Computed values

* SrLa4 (space group I4/mmm): TM mean density of states in a window of roughly ±0.2 eV centred on E_F 1.525 states/eV per atom
* Co2AuAgSn4 (space group P2/m): DFT (PBEsol) mean density of states in a window of roughly ±0.4 eV centred on E_F 0.628 states/eV per atom
* NiAs-type cobalt(II) sulfide (space group P63/mmc), (10-10) slab, slab thickness = 8.6 Å: MS-PBEl E_vac − E_F 5.10 eV; vs experiment: CoS (P63/mmc): work function 4.21 eV (powder, UPS)
* Pb7HgTe8 (space group Pmmm), Sb substituting for Pb (site 2 of 4), 1 in 14: optB88-vdW calculated occupied-unoccupied gap 0.000 eV